First-principles data

* La3SbO3 in C2/m, Ge substituting for Sb, 16.7% Ge: PBEsol (remark: doubtful) net spin moment of the cell 0.116 μB, largest spin moment on one atom 0.024 μB
* PbTi3O7 in P21/m, In substituting for Pb, 1 in 4: PBEsol (remark: doubtful: the cell isn't fully relaxed) net spin moment of the cell 0.533 μB, largest spin moment on one atom 0.070 μB
* AlVO4 in C2/m, Ge substituting for V, 1 in 6: PBEsol net spin moment of the cell 1.001 μB, largest spin moment on one atom 0.451 μB
* At, selenium substitutional (Se_At) in a sheet, 1 in 32: LDA net spin moment of the cell 0.998 μB, largest spin moment on one atom 0.396 μB
* Cu₂GaAlO₄ in Pmma, neutral interstitial fluorine atom (Fᵢ), 32-atom cell: SCAN+rVV10 net spin moment of the cell 1 μB, largest spin moment on one atom 0.367 μB
* AlB₄N₅ in I4̄, neutral nitrogen vacancy defect (v_N) (3-fold site), 30-atom cell: PBEsol net spin moment of the cell 0.999 μB, largest spin moment on one atom 0.207 μB
* alpha-cristobalite GeO₂ in P4₁2₁2, silver substitutional on germanium (Ag_Ge), 1 in 8: PBEsol net spin moment of the cell 1 μB, largest spin moment on one atom 0.188 μB
* monoclinic AlNbO₄, manganese substitutional on niobium (Mn_Nb), 1 in 6: r²SCAN+rVV10 net spin moment of the cell 2 μB, largest spin moment on one atom 1.877 μB
* MgTi₂O₅ in C2/c, vanadium substitutional on titanium, 1 in 12: PBEsol net spin moment of the cell 1 μB, largest spin moment on one atom 0.692 μB
* SrCaMnSe₃ in Cmcm, silver substitutional on manganese (Ag_Mn), 1 in 6: r2SCAN (remark: not the ground state) net spin moment of the cell 24 μB, largest spin moment on one atom 4.284 μB
* Mg₃S₂Se in Cc, neutral magnesium vacancy defect (v_Mg) (site 3 of 3), 48-atom cell: BEEF-vdW net spin moment of the cell 2 μB, largest spin moment on one atom 0.361 μB
* MgCdZn₄Te₆ in P1, neutral interstitial hydrogen atom (Hᵢ), 36-atom cell: PBEsol (remark: doubtful: the moment doesn't fit the electron count, so bands are partly filled on this k-mesh) net spin moment of the cell 0.889 μB, largest spin moment on one atom 0.104 μB
* RbKAuP in Amm2, Ge substituting for P (6-fold site), 1 in 8: r2SCAN net spin moment of the cell 1 μB, largest spin moment on one atom 0.233 μB
* HgZnC₄N₄S₄ in P1, neutral carbon on the nitrogen site (C_N), 28-atom cell: BLYP net spin moment of the cell 1 μB, largest spin moment on one atom 0.265 μB
* MgCd₅Te₆ in P2, bismuth substitutional on cadmium (Bi_Cd) (site 3 of 3), 1 in 10: PBEsol (remark: doubtful) net spin moment of the cell 0.208 μB, largest spin moment on one atom 0.049 μB
* Fe₂Ga₂S₅, chromium substitutional on iron (Cr_Fe) in a sheet, 1 in 8: r2SCAN (remark: not the ground state) net spin moment of the cell 26.47 μB, largest spin moment on one atom 3.361 μB
* wurtzite ZnO in P63mc, Co substituting for Zn, 1 in 24: r2SCAN net spin moment of the cell 3 μB, largest spin moment on one atom 2.510 μB
* LaFe2 in Fd-3m, neutral O interstitial, 24-atom cell: HSE06 (remark: doubtful) net spin moment of the cell 34.78 μB
* Zr₃TiO₈ in Cmmm, bismuth substitutional on zirconium (Bi_Zr) (site 1 of 2), 1 in 6: vdW-DF-C09 (remark: doubtful) net spin moment of the cell 0.499 μB, largest spin moment on one atom 0.089 μB
* RbLiWO₄ in I4̄, neutral lithium vacancy defect (v_Li), 28-atom cell: r2SCAN net spin moment of the cell 1 μB, largest spin moment on one atom 0.121 μB
* InGa₂N₂As in P3m1, neutral gallium vacancy defect (v_Ga) (next to 4 N), 48-atom cell: HSE06 (remark: doubtful) net spin moment of the cell 0.500 μB, largest spin moment on one atom 0.135 μB
* MgBiO₃ in R3, lithium substitutional on magnesium (Li_Mg) (site 1 of 2), 1 in 8: r²SCAN+D3(BJ)-ATM net spin moment of the cell 1 μB, largest spin moment on one atom 0.080 μB
* Ge₉Si₅ in Cm, neutral germanium vacancy defect (v_Ge) (site 1 of 9), 42-atom cell: LDA (remark: doubtful) net spin moment of the cell 0.249 μB, largest spin moment on one atom 0.022 μB
* spinel ZnGa₂O₄, vanadium substitutional on zinc, 1 in 4: WC (remark: doubtful: the moment doesn't fit the electron count, so bands are partly filled on this k-mesh) net spin moment of the cell 2.708 μB, largest spin moment on one atom 2.337 μB